DFT results

Q: What does optB86b-vdW give for triclinic InSe3 in P1, No. 1?
A: The average electron effective mass is 0.28 m_e.

Task: estimate the mBEEF result for monoclinic Rb2Li2ThO4 in C2/m, No. 12.
Answer: average electron effective mass 0.58 m_e

Task: estimate the LDA (VWN) result for cubic Pb2CdTeO6 in Fm-3m, No. 225.
Answer: average electron effective mass 0.34 m_e

Q: What does GGA-PBEsol give for BaMg2S3 in P-3m1?
A: The average electron effective mass is 0.47 m_e.

Task: estimate the r²SCAN result for ilmenite-type CaPbO3.
Answer: average electron effective mass 0.38 m_e

Q: What does LDA give for cubic Cs2AgBiBr6 in Fm-3m, No. 225 (at 4 GPa)?
A: The average electron effective mass is 0.26 m_e.

Task: estimate the HSE result for tetragonal CuHg2BS4 in I-4, No. 82.
Answer: average electron effective mass 0.17 m_e

Task: estimate the r²SCAN result for trigonal InAl2P2N in P3m1, No. 156.
Answer: average electron effective mass 0.12 m_e